Simulation summary

| compound | symmetry | system | theory | remark | surface energy [J/m²] |
|---|---|---|---|---|---|
| LaCoGe3 | I4mm | (112) surface, no spin | r2SCAN meta-GGA | - | 1.09 |
| Hf1 Si4 Ti3(010) surface | Pm, No. 6 | - | r2SCAN meta-GGA | - | 1.98 |
| B1 C2 La3 N1(201) surface | Cmcm, No. 63 | - | r2SCAN meta-GGA | - | 0.95 |
| Al2 Ge1 O5(31-1) surface | Cc, No. 9 | - | r2SCAN meta-GGA | may be polar | 1.66 |
| Cu1 Mo1 O4(001) surface | Imma, No. 74 | - | r²SCAN+U+rVV10 | - | 0.35 |
| Ac5Si3 | P63/mcm | (10-12) surface | r2SCAN meta-GGA | - | 0.74 |
| Co3 Fe1 Mn4(114) surface | Immm, No. 71 | - | r2SCAN meta-GGA | - | 2.30 |
| Ag1 Al1 Hg1(10-11) surface | P-3m1, No. 164 | - | r2SCAN meta-GGA | - | 0.50 |